First-principles data

formula	system	functional	remark	d$_{TS}$(C–H), reacting atoms [Å]	d$_{TS}$(H–Ru), reacting atoms [Å]	d$_{TS}$(C–Ru), reacting atoms [Å]
clean (0001) surface of ruthenium	reaction Ru(tmm)(CO)3 → C7H5O3Ru* + H* (by C-H scission; Ru(tmm)(CO)3 = tricarbonyl(trimethylenemethane)ruthenium) at a full inhibitor layer of methanesulfonic acid (bound by MeSO3H → CH3SO3* + ½ H2; 5.7 per nm²), less one molecule per cell,, 1.57 nm² cell	r2SCAN+rVV10	the inhibitors move aside, over an unknown barrier	1.75	1.68	2.06